Calculated properties

At the a mean-field microkinetic model on r2SCAN+rVV10//rev-vdW-DF2 (worse than guessing on published processes) level, thermal ALD of RuAl on Al-terminated RuAl(100) from Ru(EtCp)2, then Al(N(CH3)2)3, then H2 (doses: 10 Pa for 2 s then 100 Pa for 10 s then 100 Pa for 10 s, with 5 s purges) (remark: this model missed its lab check; depends on steps whose barriers are unknown; the model has no sink for the precursor's carbon, so any that stays limits growth; no growth of RuAl, with solid C favoured; that may be false, as this functional puts deposition too far uphill) shows a net Al GPC at 100 °C of 0.00 atoms/nm² and a net Ru GPC at 100 °C of 0.00 atoms/nm².

At the a mean-field microkinetic model on optB88-vdW//rev-vdW-DF2 (worse than guessing on published processes) level, the TiAl thermal ALD recipe (pulse 1: Ti(CH₃CH(CH₃)O)4, pulse 2: Al(CH₃)₂Cl, pulse 3: H₂, substrate: Al-terminated γ-TiAl(110)) (doses: 10 Pa for 2 s then 100 Pa for 10 s then 100 Pa for 10 s, with 5 s purges) (remark: this model missed its lab check; the model has no sink for the precursor's carbon, so any that stays limits growth; some by-products' volatility is assumed; saturation is unsure, as dense layers rebuild the surface; no growth of TiAl, with solid TiC favoured; that may be false, as this functional puts deposition too far uphill; not yet steady) shows a net Al GPC at 100 °C of 0.00 atoms/nm² and a net Ti GPC at 100 °C of 0.00 atoms/nm².

According to a mean-field microkinetic model on rev-vdW-DF2 (worse than guessing on published processes), thermal ALD of CuAl2 on Al-terminated θ-CuAl2(001) from Cu(P(CH3)3)Cp, then AlH3(N(CH3)3) (doses: 10 Pa for 2 s then 100 Pa for 10 s, with 5 s purges) (remark: this model missed its lab check; the precursor already loosens a ligand as it lands; the model has no sink for the precursor's carbon, so any that stays limits growth; saturation is unsure, as dense layers rebuild the surface; the cycles deposit an excess of the co-reactant's metal, off the film's composition; the amount may depend on the film's assumed reach; the co-reactant alone keeps depositing its own metal) has a net Al GPC at 100 °C of 120000 atoms/nm², a net Cu GPC at 100 °C of 22 atoms/nm², a net Al GPC at 200 °C of 7.9e+06 atoms/nm² and a net Cu GPC at 200 °C of 29 atoms/nm².

At the a mean-field microkinetic model on r2SCAN+rVV10//rev-vdW-DF2 (worse than guessing on published processes) level, thermal ALD of NiAl on Al/Ni-terminated NiAl(110) from Ni(PF3)4, then Al(C2H5)3 (doses: 10 Pa for 2 s then 100 Pa for 10 s, with 5 s purges) (remark: this model missed its lab check; no growth of NiAl, with solid C favoured; that may be false, as this functional puts deposition too far uphill) shows a net Al GPC at 100 °C of 0.00 atoms/nm², a net Ni GPC at 100 °C of 0.00 atoms/nm², a net Al GPC at 200 °C of 0.00 atoms/nm² and a net Ni GPC at 200 °C of 0.00 atoms/nm².

According to a mean-field microkinetic model on rev-vdW-DF2 (worse than guessing on published processes), thermal ALD of IrAl on Al/Ir-terminated IrAl(110) from Ir(CH2CHCH2)3, then AlH3(N(CH3)3) (doses: 10 Pa for 2 s then 100 Pa for 10 s, with 5 s purges) (remark: this model missed its lab check; the model has no sink for the precursor's carbon, so any that stays limits growth; the cycles deposit an excess of the co-reactant's metal, with solid C favoured; the co-reactant alone keeps depositing its own metal) has a net Al GPC at 100 °C of 2.0 atoms/nm², a net Ir GPC at 100 °C of 0.00 atoms/nm², a net Al GPC at 200 °C of 1400 atoms/nm², a net Ir GPC at 200 °C of 0.0091 atoms/nm², a net Al GPC at 300 °C of 160000 atoms/nm² and a net Ir GPC at 300 °C of 0.098 atoms/nm².

At the a mean-field microkinetic model on rev-vdW-DF2 (worse than guessing on published processes) level, plasma-free thermal ALD of RhAl with Rh(acac)(CO)₂, Al(CH₃)₃ and H₂ dosed in that order onto the (110) face of RhAl terminated by both aluminum and rhodium (doses: 10 Pa for 2 s then 100 Pa for 10 s then 100 Pa for 10 s, with 5 s purges, acac: acetylacetonate) (remark: this model missed its lab check; the model has no sink for the precursor's carbon, so any that stays limits growth; saturation is unsure, as dense layers rebuild the surface; self-limited growth, with solid Al2O3 favoured; the cycles swing, perhaps falsely, and their mean is taken) shows a net Al GPC at 300 °C of 3.9 atoms/nm² and a net Rh GPC at 300 °C of 3.6 atoms/nm².

At the a mean-field microkinetic model on RPBE//rev-vdW-DF2 (worse than guessing on published processes) level, TaBr₅/Al(CH₃)₃/H₂ thermal ALD of Al₃Ta (dosed in that order) on Al-terminated Al₃Ta(110) (doses: 10 Pa for 2 s then 100 Pa for 10 s then 100 Pa for 10 s, with 5 s purges) (remark: this model missed its lab check; saturation is unsure, as dense layers rebuild the surface; growth, off the film's composition; the amount may depend on the film's assumed reach; the co-reactant alone keeps depositing its own metal) shows a net Al GPC at 300 °C of 0.20 atoms/nm², a net Ta GPC at 300 °C of 0.76 atoms/nm², a net Al GPC at 400 °C of 2.6 atoms/nm² and a net Ta GPC at 400 °C of 4.0 atoms/nm².

At the a mean-field microkinetic model on RPBE//rev-vdW-DF2 (worse than guessing on published processes) level, thermal ALD of Al3Ti on Al-terminated Al3Ti(110) from TiBr4, then Al(CH3CH(CH2)CH3)3 (doses: 10 Pa for 2 s then 100 Pa for 10 s, with 5 s purges) (remark: this model missed its lab check; etching; that may be false, as this functional puts deposition too far uphill; the amount may depend on the film's assumed reach; etching may be this functional's error) shows a net Al GPC at 300 °C of -11 atoms/nm², a net Ti GPC at 300 °C of -3.8 atoms/nm², a net Al GPC at 400 °C of -11 atoms/nm² and a net Ti GPC at 400 °C of -3.8 atoms/nm².

At the a mean-field microkinetic model on rev-vdW-DF2 (worse than guessing on published processes) level, thermal ALD of CoAl on Al/Co-terminated CoAl(110) from Co(acac)3, then Al(CH3CH(CH2)CH3)3 (doses: 10 Pa for 2 s then 100 Pa for 10 s, with 5 s purges, acac: acetylacetonate) (remark: this model missed its lab check; the model has no sink for the precursor's carbon, so any that stays limits growth; no growth of CoAl, with solid Al2O3 favoured; that may be false, as this functional puts deposition too far uphill) shows a net Al GPC at 200 °C of 0.00 atoms/nm², a net Co GPC at 200 °C of 0.00 atoms/nm², a net Al GPC at 300 °C of 0.00 atoms/nm² and a net Co GPC at 300 °C of 0.00 atoms/nm².

According to a mean-field microkinetic model on optB88-vdW//rev-vdW-DF2 (worse than guessing on published processes), ABC-type thermal Al₃Sc ALD on Al/Sc-terminated Al₃Sc(111) (A = ScCl₃, B = Al(N(CH₃)₂)3, C = H₂) (doses: 10 Pa for 2 s then 100 Pa for 10 s then 100 Pa for 10 s, with 5 s purges) (remark: this model missed its lab check; saturation is unsure, as dense layers rebuild the surface; no growth of Al3Sc, with solid C favoured; that may be false, as this functional puts deposition too far uphill; not yet steady) has a net Al GPC at 300 °C of 0.00 atoms/nm² and a net Sc GPC at 300 °C of 0.00 atoms/nm².